indium zinc oxide (amorphous, 1 In per 3 Zn), In atom (bonded to 6 O; 2.93 Å from the defect) at interstitial H (charge -1; as H on metal; nearest metals Zn at 1.6 Å, Zn at 1.7 Å, Zn at 2.7 Å, In at 2.9 Å and Zn at 3.2 Å)
functional: LAK on r2SCAN geometries
remark: such values missed their lab check, which had only other elements; a learned potential made the glass; usually not the lowest form at this charge; includes a lasting rearrangement of the glass
quadrupole coupling C_Q of ¹¹⁵In: -257 MHz

aqueous silicon oxynitride etch step in which water breaks the Si-O bond of the model cluster Si(NH2)(OH)2-OSiH3 with the help of NH3, 3 extra explicit H2O, [etchant] = 1 M, associative pathway
functional: PBE0-D3(BJ)/SMD//B3LYP-D4
remark: this method missed its lab check; the change with temperature is unreliable; probably overstates the barrier, as another protonated group would leave first
log10 of the Eyring rate per bond in s⁻¹ (80 °C, 1 mol/L of etchant): 3.3

(V_As + S) near the interface of cation-terminated In0.5Ga0.5As(001) with overlying Al2O3, 2.0 Å inside In0.5Ga0.5As from interface 1, the cation-terminated top In0.5Ga0.5As (001) surface capped by Al2O3
functional: r2SCAN
remark: one site in one model; shallow levels aren't counted
stable charge across the gap of In0.5Ga0.5As: 1 e

subsurface interstitial F under the Ni-terminated δ-Ni2Si(100) surface, axis convention b < a < c, θ(F) = 1.9 nm⁻², preferred site 0–2.15 Å deep
functional: RPBE on rescaled rev-vdW-DF2 geometries
remark: the same calculation in rev-vdW-DF2 missed its lab check on pure metals
energy relative to F on the surface: 3.55 eV

amorphous In-Ga-Zn-O (In:Ga:Zn = 2:3:1), O atom (bonded to 1 In, 1 Ga and 1 Zn; 3.07 Å from the defect) at interstitial H (charge -1; as H on metal; nearest metals Zn at 1.6 Å, Zn at 1.8 Å, In at 2.6 Å, Ga at 3.1 Å and Ga at 3.4 Å)
functional: r2SCAN
remark: such values missed their lab check; a learned potential made the glass; usually not the lowest form at this charge; includes a lasting rearrangement of the glass
quadrupole coupling C_Q of ¹⁷O: 4.14 MHz
field-gradient asymmetry η: 0.26

Al8SbAs7 in F-43m, Si on Sb's site, an ordered alloy
functional: r2SCAN with HSE06 band edges
remark: may be too deep; only probably shallow; this method missed its lab check
transition level above valence band (0/-1): 0.18 eV
transition level below conduction band (0/-1): 1.48 eV

CdTe in F-43m, #216, Te vacancy at the Cd-core 30° Shockley partial, Burgers vector 1/6⟨112⟩, line along ⟨110⟩, glide plane (111), core structure: glide set, unreconstructed, one defect per 18.5 Å of line
functional: r2SCAN
distance of its best site from the core's centre (charge 0): 2.7 Å
excess Voronoi volume of its best site in the clean core (charge 0): -1.3 %

the reaction CH3NCH2* → CH3N* + CH2* on Al/Cu-terminated θ-CuAl2(101)
functional: rev-vdW-DF2
C-N distance in the transition state (breaking bond): 2.03 Å
magnitude of the transition state's imaginary frequency (rigid slab): 462 cm-1
net Bader charge on the adsorbate in the transition state: -1.72 e
zero-point correction to the forward barrier: -0.10 eV

(0001)-oriented beta-Si3N4 with 6.0 OH plus 6.0 NH per nm² of surface, one impact of a neutral 50 eV Ar atom, θ = 0°, aim point 0.1 Å from the topmost Si atom, impact parameters 0.96 Å to O at 1.2 Å above the top and 1.84 Å to H at 1.1 Å above the top, T = 0 K
functional: r2SCAN molecular dynamics
remark: not checked against measurements; one trajectory, not a mean
rotational and vibrational kinetic energy of the H2O ejected from the front (as it comes clear): 0.73 eV

indium gallium oxide (amorphous, 1 In per 1 Ga), O atom (bonded to 3 In and 1 Ga; 3.21 Å from the defect) at an O vacancy holding one H (charge +1; as H on metal; the missing O was bonded to 3 Ga; nearest metals Ga at 1.7 Å, Ga at 2.0 Å, Ga at 2.3 Å, Ga at 3.3 Å and In at 3.5 Å)
functional: LAK on r2SCAN geometries
remark: such values missed their lab check; a learned potential made the glass
quadrupole coupling C_Q of ¹⁷O: -2.03 MHz

monoclinic HfO2 in P21/c, C on O's site next to Ti on Hf's site, charge -1, spin 1/2, on the O site with 4 Hf at a mean 2.20 Å, about C1 symmetry, nucleus: O with 3 Hf at 2.04 to 2.15 Å, 2.93 Å from the atom with the most spin
functional: HSE06
remark: this charge is never the stable one
isotropic ¹⁷O hyperfine coupling a: -8.48 MHz
axial ¹⁷O hyperfine coupling b (A∥ = a + 2b): -3.99 MHz
quadrupole coupling eQVzz/h of ¹⁷O: -0.74 MHz
field-gradient asymmetry η: 0.54
net spin on the atom (in its Voronoi cell): 0.027 electrons
net s spin on the atom (in its PAW sphere): 0.001 electrons

monoclinic Ga2O3, S_{O}-Fe_{Ga} complex, charge +2, spin 5/2, on the O site with 3 Ga at a mean 1.91 Å and the Ga site with 6 O at a mean 2.00 Å, about C1 symmetry, nucleus: O with 2 Ga at 1.84 to 1.96 Å and 1 Fe at 1.94 Å, 1.94 Å from the atom with the most spin
functional: HSE06
net p spin on the atom (in its PAW sphere): 0.116 electrons

monoclinic As2Se3, Gd_{As}, site 4e (3 × Se, mean bond length 2.42 Å)
functional: DD-RSH-CAM
remark: this charge state isn't settled
distance from the Gd atom to its nearest neighbour, Se (charge +2): 2.83 Å
displacement of the Gd atom from the lattice site (charge +2): 1.23 Å
distance from the Gd atom to its nearest neighbour, Se (charge 0): 2.80 Å
displacement of the Gd atom from the lattice site (charge 0): 0.79 Å
distance from the Gd atom to its nearest neighbour, Se (charge -2): 2.85 Å
displacement of the Gd atom from the lattice site (charge -2): 0.77 Å

hydrolytic cleavage of the silicon–germanium bond of the SiGe model compound SiH(OH)2-GeH3 facilitated by aqueous H3PO4, 3 extra explicit H2O, [etchant] = 1 M, associative pathway
functional: r2SCAN-D4/SMD//B3LYP-D4
remark: this method missed its lab check; ωB97M-V's barriers for Ge and SiGe are far above those from measured etch rates
Gibbs energy barrier at 25 °C (largest rise from the reactants or any minimum reached first): 76.4 kJ/mol
log10 of the Eyring rate per bond in s⁻¹ (25 °C, 1 mol/L of etchant): -0.6

thermal Pt ALD on Pt(111) (Pt(CH3)2(COD)/purge/O3/purge), doses: 10 Pa for 2 s then 100 Pa for 10 s, with 5 s purges, cod: 1,5-cyclooctadiene
functional: a mean-field microkinetic model on RPBE//rev-vdW-DF2 (worse than guessing on published processes)
remark: this model missed its lab check; depends on steps whose barriers are unknown; the precursor already loosens a ligand as it lands; the model has no sink for the precursor's carbon, so any that stays limits growth; saturation is unsure, as dense layers rebuild the surface; etching; that may be false, as this functional puts deposition too far uphill; etching may be this functional's error
net Pt growth per cycle (400 °C): -6.2e+06 atoms/nm²

the reaction SiClCH3* → SiCH3* + Cl* on Si-terminated Mo5Si3(110)
functional: rev-vdW-DF2
Si-Cl distance in the transition state (breaking bond): 2.98 Å
magnitude of the transition state's imaginary frequency (rigid slab): 108 cm-1
net Bader charge on the adsorbate in the transition state: -0.51 e
zero-point correction to the forward barrier: -0.02 eV

gas-phase ligand exchange Rh(EtCp)(cod) + AlH3 → RhH(cod) + AlH2(EtCp), cod: 1,5-cyclooctadiene
functional: transition-state theory with Eckart tunneling on r2SCAN-D4//ωB97X-D3(BJ)
remark: not checked against measurements; in ωB97M-V at 300 °C it's limited by the products' separation, so only an upper bound; one step's saddle wasn't found in DFT
log10 of the rate constant in cm³ molecule⁻¹ s⁻¹ (100 °C, high-pressure limit): -23.0
log10 of the rate constant in cm³ molecule⁻¹ s⁻¹ (200 °C, high-pressure limit): -19.5
log10 of the rate constant in cm³ molecule⁻¹ s⁻¹ (300 °C, high-pressure limit): -17.1
log10 of the rate constant in cm³ molecule⁻¹ s⁻¹ (400 °C, high-pressure limit): -15.5

fluorite CeO2, Se_{O}
functional: DD-RSH-CAM
distance from the Se atom to its nearest neighbour, O (charge +6): 1.71 Å
displacement of the Se atom from the lattice site (charge +6): 2.03 Å
distance from the Se atom to its nearest neighbour, Ce (charge 0): 2.64 Å
displacement of the Se atom from the lattice site (charge 0): 0.00 Å

bulk PdCl2 in Pnnm, etch reaction PdCl2(s) + 2 H2O(g) → Pd(OH)2(g) + 2 HCl(g)
functional: RPBE//r2SCAN+rVV10
remark: only r2SCAN+rVV10 has a lab check's verdict
overall reaction energy per atom removed: 3.07 eV

gallium zinc oxide (amorphous, 1 Ga per 2 Zn), O atom (bonded to 1 Ga and 3 Zn; 3.22 Å from the defect) at an O vacancy with one H 2.1 Å away (charge +1; as H on metal; the missing O was bonded to 3 Ga; the metals nearest to the vacant site are Ga at 1.9 Å, Ga at 2.2 Å, Ga at 2.4 Å, Zn at 2.6 Å and Zn at 2.7 Å)
functional: HSE06 on r2SCAN geometries
remark: such values missed their lab check; a learned potential made the glass
quadrupole coupling C_Q of ¹⁷O: 3.65 MHz

P substituting for Mo at the coincidence interface of tetragonal MoSi2(110) with Si-terminated 3C-SiC(111), one solute atom per 0.71 nm², matched at 4:9 surface cells, rotated by 0.1°, SiC strained by -2% and -2.3%
functional: PBEsol
remark: the same calculation in r2SCAN missed its lab check; an idealized interface, with no sites tried inside the SiC
Rice-Wang change in the work of separation per solute atom (negative if embrittling) (solute on the MoSi2 fracture surface): -1.31 eV

ordered In0.75Al0.25As in P-43m, #215, Bi_{In}, alloy with an ordered atomic arrangement
functional: G0W0@r2SCAN + r2SCAN+rVV10 relaxation energies
remark: spin-orbit coupling matters here, and is left out; not converged with the cell's size; not checked against measurements
transition level above valence band (+1/0): 0.72 eV

gas-phase abstraction Ti(N(CH3)2)2Cl2 + CH3 → Ti(CH3NCH2)(N(CH3)2)Cl2 + CH4
functional: transition-state theory with Eckart tunneling on r2SCAN-D4//ωB97X-D3(BJ)
remark: not checked against measurements
log10 of the rate constant in cm³ molecule⁻¹ s⁻¹ (100 °C, high-pressure limit): -15.2
log10 of the rate constant in cm³ molecule⁻¹ s⁻¹ (200 °C, high-pressure limit): -14.9
log10 of the rate constant in cm³ molecule⁻¹ s⁻¹ (300 °C, high-pressure limit): -14.6
log10 of the rate constant in cm³ molecule⁻¹ s⁻¹ (400 °C, high-pressure limit): -14.4

gas-phase oxidative addition of Cl2 to Ni(CO)3 to form NiCl2(CO)3
functional: ωB97X-D3(BJ)
Cl-Cl distance (broken bond, in the product): 4.37 Å
Cl-Cl Mayer bond order (broken bond, in the product): 0.00
Ni-Cl distance (new bond in the product): 2.23 Å
Ni-Cl Mayer bond order (new bond in the product): 0.87
Hirshfeld charge on the Ni in the product: 0.21 e